Calculations on a neutral In-on-Y antisite (site 3 of 4) in Y6ScInN8 (P2/m) (32-atom cell, from the pure elements) with HSE06 (remark: doubtful: it includes the strain energy of another functional's geometry) yield a defect formation energy of 4.38 eV. Calculations on a neutral Ag vacancy (next to 11 Ag and 1 Ir) in IrAg8 (I4/mmm) (27-atom cell, Ir-rich) with PBEsol yield a defect formation energy of 1.39 eV. With BLYP, we obtain for a neutral O vacancy in a sheet of ScOBr (24-atom cell, from the pure elements) (remark: doubtful: it includes the strain energy of another functional's geometry) a defect formation energy of 6.41 eV. Calculations on a neutral Al-on-La antisite in La6Al2O (Fm-3m) (36-atom cell, from the pure elements) with MACE-MPA-0 (machine-learned potential) yield a defect formation energy of 0.24 eV. With SevenNet-0 (machine-learned potential), we obtain for a neutral Ir-site vacancy (VIr) (site 1 of 3) in Sc$_3$Ir$_2$Co intermetallic (P$\bar{3}$m1) (36-atom cell, from the pure elements) a defect formation energy of 2.57 eV. With PBEsol, we obtain for a neutral Mg-site vacancy (VMg) in Mg$_2$Pt$_3$Si (magnesium platinum silicide) (R$\bar{3}$m) (24-atom cell, from the pure elements) a defect formation energy of 2.00 eV. Calculations on a neutral S vacancy (site 4 of 4) in Pb4Sn3S4Se3 (Cm) (42-atom cell, from the pure elements) with rev-vdW-DF2 (remark: doubtful: it includes the strain energy of another functional's geometry) yield a defect formation energy of 2.43 eV. With MACE-MPA-0 (machine-learned potential), we obtain for a neutral C-site vacancy (VC) in RbCuC$_2$ (rubidium copper carbide) (P4$_2$/mmc) (32-atom cell, from the pure elements) a defect formation energy of 3.36 eV. With PBEsol, we obtain for a neutral O-site vacancy (v$_{O}$) (next to 5 Mg and 1 Zn) in Mg$_6$VZnO$_8$ (magnesium vanadium zinc oxide) (P4/mmm) (32-atom cell, from the pure elements) a defect formation energy of 5.95 eV. Calculations on a neutral S interstitial (S$_{i}$) in Cd$_7$HgS$_7$Se (R3m) (48-atom cell, from the pure elements) with PET-MAD-S 1.6 (machine-learned potential) yield a defect formation energy of 1.30 eV. With r2SCAN+D3(BJ), we obtain for a neutral I-site vacancy (VI) (site 2 of 2) in beta-BiI (C2/m) (24-atom cell, Bi-rich) a defect formation energy of 1.25 eV. With vdW-DF3-opt1, we obtain for neutral H in an interstitial position (H$_{i}$) in La$_2$PtPdP$_2$ (lanthanum platinum palladium phosphide) (P$\bar{6}$m2) (24-atom cell, from the pure elements) (remark: doubtful: it includes the strain energy of another functional's geometry) a defect formation energy of 0.00 eV. Calculations on a neutral Ni vacancy (site 2 of 5) in TaMnNi14 (P4/mmm) (32-atom cell, from the pure elements) with r²SCAN (remark: doubtful: it includes the strain energy of another functional's geometry) yield a defect formation energy of 1.07 eV. Calculations on a neutral N-site vacancy (VN) in Zr$_6$NO (R$\bar{3}$) (32-atom cell, from the pure elements) with PBEsol yield a defect formation energy of 4.12 eV. Calculations on a neutral B-site vacancy (VB) (site 1 of 2) in huntite-type ErAl$_3$B$_4$O$_{12}$ (40-atom cell, from the pure elements) with MACE-MPA-0 (machine-learned potential) yield a defect formation energy of 10.79 eV. With HSE06, we obtain for neutral W on the Mo site (WMo) (next to 3 S and 3 Te) in WMo$_2$S$_5$Te (P3m1) (36-atom cell, from the pure elements) (remark: doubtful: it includes the strain energy of another functional's geometry) a defect formation energy of 0.41 eV. With PBEsol, we obtain for neutral Mo on the vanadium site (Mo$_{V}$) in Mo$_2$VO$_6$ (molybdenum vanadium oxide) (P4$_2$/mnm) (36-atom cell, from the pure elements) (remark: doubtful) a defect formation energy of 1.75 eV. With rev-vdW-DF2, we obtain for a neutral Zn interstitial (Zn$_{i}$) in Hg$_3$Zn$_3$Se$_4$Te$_2$ (Cm) (36-atom cell, from the pure elements) (remark: doubtful: it includes the strain energy of another functional's geometry) a defect formation energy of 0.37 eV. With N12, we obtain for a neutral Ni-site vacancy (VNi) (site 2 of 4) in TaFe$_2$Ni$_9$ intermetallic (P4/mmm) (48-atom cell, from the pure elements) (remark: doubtful: it includes the strain energy of another functional's geometry) a defect formation energy of 1.97 eV. Calculations on neutral H in an interstitial position (H$_{i}$) in RbBeCl$_3$ (rubidium beryllium chloride) (C2/m) (30-atom cell, from the pure elements) with rev-vdW-DF2 (remark: doubtful: it includes the strain energy of another functional's geometry) yield a defect formation energy of 2.45 eV. Calculations on neutral N in an interstitial position (N$_{i}$) in Pd$_{12}$CuSn$_6$ intermetallic (R$\bar{3}$) (38-atom cell, from the pure elements) with PBEsol yield a defect formation energy of 2.35 eV. With r2SCAN+D3(BJ)-ATM, we obtain for a neutral I-site vacancy (VI) in ZrCl$_2$I$_2$ (P2/c) (30-atom cell, from the pure elements) (remark: doubtful: it includes the strain energy of another functional's geometry) a defect formation energy of 2.42 eV. With HSE06+D3(BJ), we obtain for neutral Ta on the Zr site (TaZr) in ZrTaSeTe$_3$ (P3m1) (24-atom cell, from the pure elements) (remark: doubtful: it includes the strain energy of another functional's geometry) a defect formation energy of 2.30 eV. With HSE06+D3(BJ), we obtain for a neutral Sb-site vacancy (VSb) in YCu$_2$Sb$_2$S$_2$O$_4$ (I4/mmm) (44-atom cell, from the pure elements) (remark: doubtful: it includes the strain energy of another functional's geometry) a defect formation energy of 4.10 eV. With r²SCAN, we obtain for a neutral Ga-on-Nb antisite in NbZn2Ga (P4/mmm) (32-atom cell, from the pure elements) a defect formation energy of 2.80 eV. Calculations on a neutral La-site vacancy (VLa) in La$_3$FeAl$_3$Si$_2$ (lanthanum iron aluminum silicide) (P31m) (27-atom cell, from the pure elements) with r²SCAN (remark: doubtful: the cells may be in different spin or electronic states, so their differences needn't come from the stated change) yield a defect formation energy of 2.53 eV. With r²SCAN, we obtain for a neutral Zn-site vacancy (VZn) (site 3 of 3) in Ba$_2$Zn$_4$Ga$_3$Si (barium zinc gallium silicide) (P$\bar{4}$m2) (30-atom cell, from the pure elements) a defect formation energy of 0.97 eV. With r²SCAN, we obtain for a neutral Cd-site vacancy (VCd) (site 1 of 4) in Cd$_4$Hg$_2$S$_3$Te$_3$ (P1) (24-atom cell, from the pure elements) (remark: doubtful) a defect formation energy of 2.77 eV. With r2SCAN-L, we obtain for a neutral Zr-site vacancy (VZr) in ZrTiO$_4$ (zirconium titanium oxide) (I4$_1$md) (36-atom cell, from the pure elements) (remark: doubtful: it includes the strain energy of another functional's geometry) a defect formation energy of 16.41 eV. Calculations on a neutral O vacancy (site 1 of 3) in Ca2CoTeO6 (P21/c) (40-atom cell, from the pure elements) with r2SCAN+rVV10 yield a defect formation energy of 3.58 eV. With PBEsol, we obtain for neutral Mn on the W site (MnW) in Ni3TeO6-type Mn$_2$FeWO$_6$ (40-atom cell, from the pure elements) a defect formation energy of 0.58 eV. Calculations on a neutral Pd vacancy (12-fold site) in Y2Pd6B (P4/mmm) (36-atom cell, from the pure elements) with r²SCAN yield a defect formation energy of 1.69 eV.